Computed values

PBE gives Ga3Al2Sb5 [R3m] (remark: doubtful: the gap is so narrow that the bands may be crossed or inverted) a calculated E_gap of 0.10 eV. Experimentally, Al0.4Ga0.6Sb (alloy, F-43m) has a band gap of 1.16 eV (300 K, cast ingot, p-type 8.6e17 to 2.8e18 cm-3, optical).
PW91 gives Ti12In2TlSn [P-6m2] (+1.5% uniaxial strain along [0001]) a calculated E_gap of 0.00 eV.